crystal & space group & case & functional & remark & substitution energy [eV] \\
\hline
intermetallic LaSc$_{2}$Ga$_{2}$ & No. 139 & Nb atom occupying a Sc lattice site, on 1 of 10 sublattice sites & hybrid DFT (HSE06) & - & 0.93 \\
Y$_{2}$GaSi$_{2}$ (yttrium gallium silicide) & No. 127 & Cu atom occupying a Ga lattice site, on 1 of 6 sublattice sites & hybrid DFT (HSE06) & doubtful & -0.02 \\
Li$_{3}$TaO$_{4}$ (lithium tantalum oxide) & No. 13 & Mg atom occupying a Li lattice site (site 3 of 3), on 1 of 12 sublattice sites & DFT (LDA) & doubtful: it includes the strain energy of another functional's geometry & 1.07 \\
Sr2Co2O5 & Cm & Mn substituting for Co (site 1 of 2), 1 in 8 & DFT (r2SCAN) & doubtful & -2.86 \\
CaYAuSeTe$_{2}$ & No. 63 & Mg atom occupying an Au lattice site, on 1 of 6 sublattice sites & hybrid DFT (HSE06) & doubtful: it includes the strain energy of another functional's geometry & -0.60 \\
intermetallic Ca$_{3}$Mg$_{7}$Zn$_{4}$ & No. 12 & In atom occupying a Mg lattice site (3-fold site), on 1 of 21 sublattice sites & DFT-PBEsol & - & -0.52 \\
In$_{5}$Te$_{2}$Se$_{2}$S & No. 160 & P atom occupying a S lattice site, on 1 of 4 sublattice sites & r²SCAN+D4+SOC & doubtful: it includes the strain energy of another functional's geometry & 0.60 \\
intermetallic CaAg$_{2}$Ga$_{2}$ & No. 139 & Cd atom occupying a Ga lattice site, on 1 of 18 sublattice sites & hybrid DFT (HSE06) & - & 0.44 \\
BaTiO$_{3}$ (barium titanium oxide) & No. 20 & Se atom occupying an O lattice site (site 3 of 5), on 1 of 18 sublattice sites & DFT-PBEsol & - & 4.49 \\
intermetallic Y$_{12}$Ni$_{6}$Sn & No. 204 & Pd atom occupying a Ni lattice site, on 1 of 12 sublattice sites & SevenNet-0 (machine-learned potential) & - & -0.78 \\
intermetallic BaCuZnAl & No. 160 & Ge atom occupying an Al lattice site, on 1 of 8 sublattice sites & N12 & doubtful: it includes the strain energy of another functional's geometry & -0.23 \\
Pt$_{2}$AgB (platinum silver boride) & No. 11 & Zn atom occupying an Ag lattice site, on 1 of 8 sublattice sites & DFT (r2SCAN) & - & -0.51 \\